Calculated properties

Within RPBE//rev-vdW-DF2, the reaction Mo((CH₃)₃CN)2(N(CH₃)₂)2* → Mo((CH₃)₃CN)(N(CH₃)₂)2* + (CH₃)₃CN* on Mo(321) precovered with 5.4 CH₃ per nm² (surface cell area 1.67 nm²) (remark: the barrier may be far too high, as the path may not begin at the reactant's lowest pose; the layer rearranges into a higher form than its reference, and a lower one may exist; the search may have missed a lower arrangement of the layer; no saddle was found on the path) is found to have an energy of the proposed path's top relative to the gas-phase reactant of 4.84 eV.
Within r²SCAN+rVV10//rev-vdW-DF2, the loss of one H atom from adsorbed SiH₂F₂ to the Rh(100) surface, leaving SiHF₂* and H* (remark: the same calculation in rev-vdW-DF2 missed its lab check; it probably has a faster way to split; no saddle was found on the path; a reactant or product has no intact minimum) is found to have an energy of the proposed path's top relative to the gas-phase reactant of -0.30 eV.
Within RPBE//rev-vdW-DF2, the reaction AlI3* → AlI2* + I* on Al-terminated Al3Ta(110) precovered with 3.6 N(CH3)2 per nm² (1.4 nm² cell) (remark: the layer rearranges into a higher form than its reference, and a lower one may exist; no saddle, and the path may rise further) is found to have an energy of the proposed path's top relative to the gas-phase reactant of 1.73 eV.
the reaction SiHCl3* → SiCl3* + H* on Si-terminated NiSi2(111) precovered with 5.2 CH2CHCH2 per nm² (1.15 nm² cell) was studied in r²SCAN+rVV10//rev-vdW-DF2 (remark: the same calculation in rev-vdW-DF2 missed its lab check on clean surfaces' barriers; the layer has a lower arrangement that the search missed; the surface itself rearranges; the search may have missed a lower arrangement of the layer; no saddle was found on the path), where its energy of the proposed path's top relative to the gas-phase reactant equals 0.55 eV.